CCSD(T)//ωB97X-D3(BJ) run on gas-phase ion-pair formation e⁻ + AlMe(SiMe3) → AlMe⁺ + SiMe3⁻ + e⁻ (remark: not checked against measurements) finished: thermochemical threshold energy at 0 K = 8.32 eV
r²SCAN-D4//ωB97X-D3(BJ) run on the gas-phase ion-pair formation e⁻ + W(PF3)2 → W(PF3)⁺ + PF3⁻ + e⁻ (remark: not checked against measurements) finished: thermochemical threshold energy at 0 K = 8.93 eV
ωB97M-V//ωB97X-D3(BJ) run on gas-phase dissociative ionization e⁻ + SnCl3(dmae) → SnCl3 + dmae⁺ (rearranged) + 2 e⁻, dmae: 2-dimethylaminoethoxo (remark: not checked against measurements) finished: thermochemical threshold energy at 0 K = 8.57 eV
r²SCAN-D4//ωB97X-D3(BJ) run on process HfCl2Br(g) + e⁻ → HfCl2(g) + Br⁺(g) + 2e⁻ (remark: not checked against measurements) finished: thermochemical threshold energy at 0 K = 16.56 eV
CCSD(T)//ωB97X-D3(BJ) run on reaction CF3(g) + e⁻ → CF2⁺(g) + F(g) + 2e⁻ (remark: not checked against measurements) finished: thermochemical threshold energy at 0 K = 14.96 eV
B2GP-PLYP-D3(BJ)//ωB97X-D3(BJ) run on the gas-phase dissociative ionization e⁻ + Mo(NH2) → Mo⁺ + NH2 + 2 e⁻ (remark: not checked against measurements; a structure keeps a stray imaginary mode) finished: thermochemical threshold energy at 0 K = 9.74 eV
ωB97M-V//ωB97X-D3(BJ) run on gas-phase dissociative ionization e⁻ + GaCl2(NHtBu) → GaCl(NHtBu) + Cl⁺ + 2 e⁻ (remark: not checked against measurements) finished: thermochemical threshold energy at 0 K = 17.33 eV
CCSD(T)//ωB97X-D3(BJ) run on reaction SeBr(NH2)(g) + e⁻ → Se(NH2)⁻(g) + Br(g) (remark: not checked against measurements) finished: thermochemical threshold energy at 0 K = 0.66 eV
CCSD(T)//ωB97X-D3(BJ) run on gas-phase dissociative ionization e⁻ + Al(OEt) → Al + OEt⁺ (rearranged) + 2 e⁻ (remark: not checked against measurements) finished: thermochemical threshold energy at 0 K = 11.39 eV
r²SCAN-D4//ωB97X-D3(BJ) run on reaction MoO2(OH)2(g) + e⁻ → MoO(OH)2(g) + O⁻(g) (remark: not checked against measurements; a ground state's spin is unsure) finished: thermochemical threshold energy at 0 K = 5.38 eV
r²SCAN-D4//ωB97X-D3(BJ) run on gas-phase dissociative ionization e⁻ + SiH2(thf) → SiH(thf)⁺ + H + 2 e⁻, thf: tetrahydrofuran (remark: not checked against measurements) finished: thermochemical threshold energy at 0 K = 9.00 eV
B2GP-PLYP-D3(BJ)//ωB97X-D3(BJ) run on the gas-phase dissociative electron attachment e⁻ + C2F5Cl → CF2Cl + CF3⁻, parent molecule: chloropentafluoroethane (remark: not checked against measurements) finished: thermochemical threshold energy at 0 K = 2.16 eV
PBE0-D3(BJ)//ωB97X-D3(BJ) run on the gas-phase dissociative electron attachment e⁻ + CH3CHF → CHF + CH3⁻, parent molecule: 1-fluoroethyl radical (remark: not checked against measurements) finished: thermochemical threshold energy at 0 K = 4.14 eV
ωB97M-V//ωB97X-D3(BJ) run on gas-phase dissociative electron attachment e⁻ + 4-NCC6H4NH2 → C7H5N2 (SMILES N#Cc1ccc([NH])cc1) + H⁻, parent molecule: 4-aminobenzonitrile (remark: not checked against measurements) finished: thermochemical threshold energy at 0 K = 3.23 eV
B2GP-PLYP-D3(BJ)//ωB97X-D3(BJ) run on the gas-phase ion-pair formation e⁻ + Rh(acac)3 → Rh(acac)2⁺ + acac⁻ + e⁻, acac: acetylacetonato (remark: not checked against measurements; a ground state's spin is unsure) finished: thermochemical threshold energy at 0 K = 7.66 eV
CCSD(T)//ωB97X-D3(BJ) run on gas-phase dissociative electron attachment e⁻ + AlH2Ph → AlHPh⁻ + H (remark: not checked against measurements) finished: thermochemical threshold energy at 0 K = 2.35 eV